Computed values

Task: estimate the r2SCAN+rVV10 result for the band of the C-C stretch of CH bonded to two C and Hf (2 modes per cell) at the reacting site after the step O-H* + (O)2Hf(C5H5)(NMe2)* → (O)3Hf(C5H5)* + HNMe2 (earlier: HfCp(NMe2)3 binds at O-H and loses NMe2 as HNMe2, then the grafted group loses NMe2 as HNMe2 to another O-H) on a-SiO2 (4.1 OH/nm²) (1.5 nm² supercell) (remark: not checked against measurements; one small patch, and a learned potential made the glass; the product may have lower forms).
Answer: infrared intensity (per cell, field normal to the surface) 0.0 km/mol

Q: What does r2SCAN+rVV10 give for the band of the Si-H stretch of SiH bonded to three Si (4 modes per cell) at the reacting site after the step Si-H* + MoOCl4 → Si-MoOCl3* + HCl on Si(100)-(2×1), with one H on each dimer atom (1.2 nm² cell) (remark: not checked against measurements; the product may have lower forms)?
A: The infrared intensity (per cell, field normal to the surface) is 2.5 km/mol.

Task: estimate the rev-vdW-DF2 result for the band of the Hf-O stretch of OH bonded to two Hf (the lower in wavenumber of 2 such; one mode per cell) at the reacting site after the step O-HfCl3* + H2O → O-HfCl2(OH)* + HCl (earlier: HfCl4 binds at O-H and loses Cl as HCl) on hydroxylated (-111) surface of monoclinic HfO2 with 2.3 terminal OH/nm² and 2.3 bridging OH/nm² (1.3 nm² supercell) (remark: not checked against measurements; the product may have lower forms; less sure, as it couples to atoms that were held).
Answer: infrared intensity (per cell, field normal to the surface) 17 km/mol

Task: estimate the r2SCAN+rVV10 result for the band of the antisymmetric N-H stretch of NH2 bonded to Si (the lower in wavenumber of 2 such; one mode per cell) at the reacting site before the step N-H* + HfCl4 → N-HfCl3* + HCl on amorphous Si3N4 with 4.3 NH2 and 4.3 NH per nm² (1.2 nm² cell) (remark: not checked against measurements; one small patch, and a learned potential made the glass).
Answer: infrared intensity (per cell, field normal to the surface) 0.7 km/mol

Task: estimate the rev-vdW-DF2 result for the band of the O-H stretch of OH bonded to Ga (one mode per cell) at the reacting site before the step O-H* + TiCl4 → O-TiCl3* + HCl on a-InGaZnO4 (6.9 OH/nm²) (1.2 nm² supercell) (remark: not checked against measurements; one small patch, and a learned potential made the glass).
Answer: infrared intensity (per cell, field normal to the surface) 3.6 km/mol

Task: estimate the DFT (PBEsol) result for the band of the skeletal bend at CH bonded to two C and Ru (mixed with the Ru-C stretch of CH bonded to two C and Ru; the lower in wavenumber of 2 such; one mode per cell) at the reacting site after the step C5H5* → C5H4* + H* (earlier: Cp is adsorbed alone) on pristine Ru(0001) (1.0 nm² supercell) (remark: not checked against measurements; the product may have lower forms).
Answer: infrared intensity (per cell, field normal to the surface) 0.0 km/mol